Task: estimate the r²SCAN result for TlBeAsO4 [Pna21].
Answer: formation energy per atom -1.81 eV per atom

Q: What does r²SCAN give for B2 MgAg [Pm-3m]?
A: The formation energy per atom is -0.21 eV per atom.
In the lab, it shows a formation enthalpy of -9.2 kcal/mol (298 K).

Q: What does r2SCAN+rVV10 give for chalcopyrite NaPN₂?
A: The formation energy per atom is -0.86 eV per atom.

Q: What does r²SCAN give for Li₂CdZnP₂ [R3m, rhombohedral]?
A: The formation energy per atom is -0.60 eV per atom.

Task: estimate the r²SCAN result for Sc₂Ge₃ [Immm, orthorhombic].
Answer: formation energy per atom -0.66 eV per atom

Task: estimate the r²SCAN result for Ac2InTe [Cmcm].
Answer: formation energy per atom -1.20 eV per atom

Task: estimate the r²SCAN result for strontium aluminosilicate [P3̄c1, trigonal].
Answer: formation energy per atom -3.26 eV per atom

Q: What does r2SCAN+rVV10 give for SrZnSe₂ [P4̄m2, tetragonal]?
A: The formation energy per atom is -1.28 eV per atom.